{"formula": "H₂(a) + F(a) → HF(a) + H(a) on Rh(111)", "xc": "harmonic transition-state theory on rev-vdW-DF2", "remark": "this method missed its lab check on barriers", "log10(k_f/s⁻¹) at 200 °C, per site at unit coverages": 10.2, "log10(k_f/s⁻¹) at 300 °C, per site at unit coverages": 10.5, "log10(k_f/s⁻¹) at 400 °C, per site at unit coverages": 10.7, "log10(k_rev/s⁻¹) at 300 °C, per site at unit coverages": 6.9}
{"formula": "aqueous Si–Br bond breaking by H2O with NH₃ as promoter in Si(SiH₃)₃–Br (cluster model for Si following halogen-based etching)", "case": "3 further explicit waters, etchant at 1 mol/L, direct path with no adduct", "xc": "LC-ωPBE-D3(BJ)/SMD//B3LYP-D4", "remark": "this method missed its lab check", "free energy of the pre-reaction complex with respect to the isolated reactants at 25 °C [kJ/mol]": 30.5, "ΔG(separated reactants → product complex) at 25 °C [kJ/mol]": -43.6}
{"formula": "YAG (Y3Al5O12)", "sg": "Ia-3d", "case": "W on Al's site, on the 16a site with 6 O neighbours at a mean 1.92 Å", "xc": "DD-RSH-CAM", "closest tungsten–oxygen distance, charge state -3 [Å]": 2.09, "displacement of W from the lattice site in charge state -3 [Å]": 0.32}
{"formula": "monoclinic HfO2", "sg": "P21/c", "case": "Si on Hf's site next to interstitial N, charge +3, C1 symmetry", "xc": "RPBE at r2SCAN's lattice", "interatomic distance d_N–O from the defect N, averaged over 2 adjacent O atoms [Å]": 1.382, "interatomic distance d_Si–O from the defect Si, averaged over 3 adjacent O atoms [Å]": 1.741}
{"formula": "bilayer of H-MoSTe (S-Mo-Te from the bottom) on MoSe2 in AbA BcB stacking", "case": "sites lettered from the bottom, anions in capitals, strained to a common lattice", "xc": "optB86b-vdW", "remark": "not checked against measurements", "electrostatic potential difference (vacuum above minus vacuum below) [mV]": 1289.8, "rigid-layer shear (C) mode frequency [1/cm]": 19.3, "wavenumber of the rigid-layer breathing mode [1/cm]": 30.6}
{"formula": "the gas-phase ion-pair formation e⁻ + MgI(OH) → MgI⁺ + OH⁻ + e⁻", "xc": "PBE0-D3(BJ)//ωB97X-D3(BJ)", "remark": "not checked against measurements", "0 K thermochemical threshold energy [eV]": 10.28}
{"formula": "InGaZnO₄ quenched into the amorphous state at 270 K ps⁻¹", "case": "O atom (bonded to 2 In and 1 Ga at 1.89 to 2.19 Å), defect-free, quenched sample 4", "xc": "r2SCAN", "remark": "such values missed their lab check; a learned potential made the glass", "¹⁷O quadrupolar coupling constant C_Q [MHz]": 4.86, "EFG tensor asymmetry": 0.72}
{"formula": "transition state 1 of the SiH(GeH₃)(OH)-GeH₃ + OH⁻ reaction in water (Si–Ge scission, cluster model of SiGe)", "case": "3 further explicit waters, etchant at 1 mol/L, associative path; at this point: Si-O forms and H transfer", "xc": "B3LYP-D4/C-PCM", "d(Si–Ge) for the bond to the leaving group [Å]": 2.389, "imag. freq. (abs. value) [1/cm]": 83, "Si···O distance for the bond being formed [Å]": 2.575, "angle between the incoming and leaving groups at the reaction center [deg]": 78}
{"formula": "gaseous butylphosphonic acid (BuPO3H2)", "case": "C atom (bonded to 3 H and C), isolated molecule", "xc": "RPBE ΔSCF on r2SCAN+rVV10 geometries", "C 1s BE (vs. E_vac, one-point calibration to experiment) [eV]": 290.58, "XPS chemical shift of C 1s vs. C bonded to 4 H in CH₄(g) [eV]": -0.26}
{"formula": "GaAs", "sg": "F4̄3m", "case": "under a constant hydrostatic pressure of 8 GPa, in tension along [100], other stresses relaxed, stress and strain counted from the hydrostatic state", "xc": "r2SCAN", "remark": "past the first instability in r2SCAN", "minimum Ga–As distance at maximum stress among atoms that are neighbors in the unstrained crystal [Å]": 2.53, "length of the longest original Ga–As bond at the stress maximum [Å]": 2.53}
{"formula": "a-Al₂O₃ slab with 7.2 surface OH per nm²", "case": "reaction C2H5O* + H2 → EtOH + H* at a full inhibitor layer of ethanol (bound by EtOH + OH* → C2H5O* + H2O; 5.4 per nm²), 1.11 nm² cell", "xc": "ωB97M-V//r2SCAN+rVV10", "remark": "r2SCAN+rVV10 missed its lab check on layers' densities and losses; one patch of a glass that a learned potential made; the reference surface relaxed to a lower form; the slab has a lower form", "activation energy from the adsorbed state [eV]": 1.67, "E_TS relative to the separated reactants [eV]": 1.57, "ΔE_rxn (separated reactants → adsorbed products) [eV]": 1.43, "E(separated products) − E(separated reactants) [eV]": 2.12, "desorption energy of the gaseous by-product [eV]": 0.69}
{"formula": "amorphous TiO2 with 4.1 OH per nm²", "case": "reaction O-[C6H11]* + HfCl4 → O-HfCl3* + [C6H11]Cl at a full inhibitor layer of 3-hexyne (bound by hexyne + H* → C6H11*; 2.7 per nm²), 1.46 nm² cell", "xc": "HSE06-D3(BJ)//r2SCAN+rVV10", "remark": "not checked against measurements; one patch of a glass that a learned potential made", "ΔE_rxn (separated reactants → adsorbed products) [eV]": -1.19, "E(separated products) − E(separated reactants) [eV]": -0.54}
{"formula": "an isolated pair of neutral H and Y atoms", "case": "lowest electronic state found, classical scattering by the repulsive part of the potential, by centre-of-mass energy", "xc": "scalar-relativistic r2SCAN", "remark": "not checked against measurements", "transport cross section at 100 eV [Å²]": 1.11, "transport cross section at 300 eV [Å²]": 0.492, "transport cross section at 1000 eV [Å²]": 0.161, "transport cross section at 3000 eV [Å²]": 0.0506}
{"formula": "the reaction SiIN(C(CH3)(NCH(CH3)2))(CH(CH3)2)* → iPr-amd* + SiI* on Ni-terminated δ-Ni2Si(100) (axes b < a < c)", "case": "iPr-amd: N,N'-diisopropylacetamidinate", "xc": "harmonic transition-state theory on RPBE//rev-vdW-DF2", "remark": "the surface itself rearranges; the barrier may be too low, as DFT didn't follow the whole path", "base-10 logarithm of the forward reaction rate constant in s⁻¹ at 200 °C": 3.7, "base-10 logarithm of the forward reaction rate constant in s⁻¹ at 300 °C": 5.2, "base-10 logarithm of the forward reaction rate constant in s⁻¹ at 400 °C": 6.2}
{"formula": "Al–Os pair (neutral atoms, isolated)", "case": "lowest electronic state found, relative to the separate atoms", "xc": "scalar-relativistic ωB97M-V", "remark": "not checked against measurements", "two-body interaction energy at 0.6 Å separation [eV]": 781.2, "two-body interaction energy at 0.7 Å separation [eV]": 460.8, "two-body interaction energy at 0.8 Å separation [eV]": 284.7}
{"formula": "H interstitial near the Si(001) interface with Si₄O₅N₂", "case": "0.5 Å into the amorphous Si4O5N2 from interface 1, bonded to 1 Si at charge +1, bonded to 1 Si at charge -1", "xc": "HSE06", "remark": "one site in one model; one charge is only metastable; includes a wider rearrangement of the stack; a lower state of another sort isn't counted; the H stays a proton, with its electrons on the stack's own atoms; not converged with the cell's size; this method missed its lab check", "(+1/0) charge transition level above the Si VBM [eV]": 1.17, "trap level depth E_c − E_t for the +1/0 transition, relative to E_c of silicon [eV]": -0.04, "trap energy E_T − E_V for the +1/0 transition, with respect to the a-Si₄O₅N₂ valence band [eV]": 3.64, "E_CBM(a-Si₄O₅N₂) − ε(+1/0) [eV]": 2.36, "(0/-1) charge transition level above the Si VBM [eV]": -0.12, "trap level depth E_c − E_t for the 0/-1 transition, relative to E_c of silicon [eV]": 1.25}
{"formula": "HfCp adsorbed on Hf/N-terminated HfN(100)", "xc": "optB88-vdW//rev-vdW-DF2", "remark": "the same calculation in rev-vdW-DF2 missed its lab check; the program warned about an electronic state", "formation energy (reference species: Hf(s), CH₄(g), H₂(g)) [eV]": 5.06}
{"formula": "wurtzite AlN with Ca on 8.33% of the cation sites and Ti on 8.33% of the cation sites", "case": "(0001) film at +2% biaxial strain, one quasi-random Al40Ca4Ti4N48 cell", "xc": "r2SCAN+rVV10", "average Born effective charge of N perpendicular to the c axis [e]": -2.63, "mean Z*_zz of N (z ∥ c) [e]": -2.83}
{"formula": "a parallel bilayer of WSe2 in AbA BcB stacking", "case": "under a vertical pressure of 4 GPa, sites lettered from the bottom, anions in capitals", "xc": "r2SCAN+rVV10", "remark": "not checked against measurements", "E_VBM(Γ) − E_vac (top side) [eV]": -5.021, "fraction of the VBM state localized on layer 1 from the bottom [%]": 46, "fraction of the VBM state localized on layer 2 from the bottom [%]": 54, "conduction band edge at K with respect to the vacuum level above the slab [eV]": -3.798, "fraction of the CBM probability density in layer 1 from the bottom [%]": 100, "fraction of the CBM probability density in layer 2 from the bottom [%]": 0.00}
{"formula": "the gas-phase reaction TaCl4(OiPr) → TaCl3(OiPr) + Cl", "xc": "CCSD(T)//PBE0-D3(BJ)", "BDE at 298 K [kJ/mol]": 377.1}
{"formula": "CH3CH2CH adsorbed on Si-terminated tetragonal MoSi2(112)", "xc": "RPBE//rev-vdW-DF2", "remark": "the same calculation in rev-vdW-DF2 missed its lab check", "ΔE_f [CH₄(g)/H₂(g) reference] [eV]": 2.63}
{"formula": "single Ru adatom on the Mo_0.75In_0.25 top layer of Mo(110)", "xc": "r2SCAN+rVV10", "remark": "the added element's arrangement is assumed", "nearest-neighbour distance to Mo at the preferred adsorption site [Å]": 2.41, "adsorption height at the most stable site, measured from the clean surface's topmost atom [Å]": 1.11, "net Bader charge at the lowest-energy adsorption site [e]": -0.61, "unsigned Hirshfeld spin moment of the adatom in its ground-state adsorption site [Bohr magnetons]": 0.00}
{"formula": "otherwise clean Si(001)-2×1", "case": "reaction SiHCl* → SiCl* + H* (decomposition of an adsorbed fragment; the group's H moves to a surface Si atom that is two bonds from its site) bridging the two atoms of one dimer (Si and Si), 2.36 nm² cell", "xc": "r2SCAN+rVV10", "remark": "the path was followed in a higher electronic state", "change in the calculated reaction energy on including ZPE [eV]": -0.01}
{"formula": "O vacancy near the interface of monoclinic HfO₂(001) on amorphous SiO₂", "case": "0.7 Å into the monoclinic HfO2 from interface 1, at a site bonded to 2 Hf", "xc": "HSE06", "remark": "one site in one model; this method missed its lab check", "(+2/+1) charge transition level above the VBM of monoclinic HfO₂ [eV]": 3.91, "(+2/+1) charge transition level below the CBM of monoclinic HfO₂ [eV]": 1.77, "trap energy E_T − E_V for the +2/+1 transition, with respect to the a-SiO₂ valence band [eV]": 4.46, "E_CBM(a-SiO₂) − ε(+2/+1) [eV]": 3.01, "(+1/0) charge transition level above the VBM of monoclinic HfO₂ [eV]": 4.51, "(+1/0) charge transition level below the CBM of monoclinic HfO₂ [eV]": 1.17}